Simulation summary

Formula & Symmetry & System & Theory & Remark & Result & experiment \\
\hline
Sc3GaO & P63/mmc & (10-10) surface, 15.8 Å film & r²SCAN & - & average DOS within approximately ±0.2 eV of the Fermi level 0.958 states/eV per atom & - \\
SrPb$_2$F$_6$ (001) & Immm & slab thickness = 12.4 Å & r²SCAN & - & E$_{vac}$ − E$_{VBM}$ 6.49 eV & - \\
BeZnS$_2$ & Pna2$_1$ & - & r²SCAN & - & atomic volume 16.8 A^3/atom & - \\
Y$_2$CoAl$_4$Ge$_2$ & - & (001) thin film, film thickness ~10 Å, plane indexed on the ordered lattice & BEEF-vdW & doubtful & average DOS within approximately ±0.2 eV of the Fermi level 0.613 states/eV per atom & - \\
MgV$_2$O$_2$F$_8$ & C2/m & - & HSE06+D3(BJ) & - & theoretical energy gap 5.44 eV & - \\
CoO & P63mc & - & PBEsol & not the ground state & lattice constant a 2.696 Å; c lattice constant 5.857 Å; density 6.752 g cm⁻³; mean nearest-neighbour distance 1.856 Å; closest atom–atom distance 1.856 Å & CoO (rock salt, Fm-3m): density 6.44 g/cm³ (303 K, X-ray density) \\
InGaAl2N4 (indium gallium aluminum nitride) & I-4 & - & HSE06@PBE & - & theoretical widest DOS gap near the Fermi level E$_F$ 3.304 eV; theoretical ε(lowest unoccupied) − ε(highest occupied) 3.304 eV & - \\
ErAuSn & P6$_3$mc & - & SevenNet-0 (machine-learned potential) & - & heat of formation -0.81 eV atom⁻¹ & - \\